First-principles data

| formula | system | method | remark | thermochemical threshold E_th(0 K) [eV] |
|---|---|---|---|---|
| gas-phase dissociative electron attachment e⁻ + InMe2(vinyl) → InMe2 + C2H3⁻ | - | B2GP-PLYP-D3(BJ)//ωB97X-D3(BJ) | not checked against measurements | 2.46 |
| gas-phase dissociative electron attachment e⁻ + InMe(NMe3) → In(NMe3)⁻ + CH3 | - | r2SCAN-D4//ωB97X-D3(BJ) | not checked against measurements | 1.87 |
| gas-phase ion-pair formation e⁻ + LaMeCl2 → LaMeCl⁺ + Cl⁻ + e⁻ | - | ωB97M-V//ωB97X-D3(BJ) | not checked against measurements | 7.31 |
| dissociative ionization of gas-phase SiF₃(NH₂) by electron impact to give SiF₂(NH₂)⁺ + F + 2e⁻ | - | PBE0-D3(BJ)//ωB97X-D3(BJ) | not checked against measurements | 14.40 |
| gas-phase dissociative electron attachment e⁻ + Al(nPr)Cl2 → AlCl2 + nPr⁻ | - | B2GP-PLYP-D3(BJ)//ωB97X-D3(BJ) | not checked against measurements | 3.44 |
| the gas-phase dissociative ionization e⁻ + OMCTS → C7H21O4Si4 (SMILES C[Si]1O[Si](C)(C)O[Si](C)(C)O[Si](C)(C)O1) + CH3⁺ + 2 e⁻ | parent molecule: octamethylcyclotetrasiloxane | B2GP-PLYP-D3(BJ)//ωB97X-D3(BJ) | not checked against measurements | 13.79 |
| gas-phase ion-pair formation e⁻ + RuCpEt(CO)2 → RuEt(CO)2⁺ + Cp⁻ + e⁻ | - | PBE0-D3(BJ)//ωB97X-D3(BJ) | not checked against measurements | 8.97 |
| gas-phase ion-pair formation e⁻ + RhCp(CNMe) → Rh(CNMe)⁺ + Cp⁻ + e⁻ | CNMe: methyl isocyanide | PBE0-D3(BJ)//ωB97X-D3(BJ) | not checked against measurements; a ground state's spin is unsure | 7.71 |
| gas-phase ion-pair formation e⁻ + AlH2(NEtMe2) → AlH2⁻ + NEtMe2⁺ + e⁻ | - | r2SCAN-D4//ωB97X-D3(BJ) | not checked against measurements | 7.63 |
| gas-phase dissociative ionization e⁻ + Pt(acac) → Pt + acac⁺ (rearranged) + 2 e⁻ | acac: acetylacetonato | PBE0-D3(BJ)//ωB97X-D3(BJ) | not checked against measurements; a ground state's spin is unsure | 11.22 |
| the gas-phase dissociative electron attachment e⁻ + Ga(O)H → GaO⁻ + H | - | PBE0-D3(BJ)//ωB97X-D3(BJ) | not checked against measurements | 0.45 |
| OH⁻ + CoO fragmentation channel in DEA to gaseous CoO(OH) | - | CCSD(T)//ωB97X-D3(BJ) | not checked against measurements; some of this molecule's thresholds have a large triples correction | 2.19 |
| gas-phase DEA reaction Ta(O)H₂ + e⁻ → TaH₂⁻ + O | - | CCSD(T)//ωB97X-D3(BJ) | not checked against measurements; some of this molecule's thresholds have a large triples correction; a ground state's spin is unsure | 7.55 |
| gas-phase DEA reaction RuH₂Cl₂ + e⁻ → RuH₂Cl⁻ + Cl | - | ωB97M-V//ωB97X-D3(BJ) | not checked against measurements | 1.23 |
| electron-induced cleavage of a free ZnCl₂(AsH₃) molecule into neutral ZnCl₂, the AsH₃⁺ fragment ion and 2 outgoing electrons | - | CCSD(T)//ωB97X-D3(BJ) | not checked against measurements | 9.98 |
| electron-impact ion-pair formation from gas-phase SiH₃(OH) giving SiH₂(OH)⁺ and H⁻ | - | r2SCAN-D4//ωB97X-D3(BJ) | not checked against measurements | 10.52 |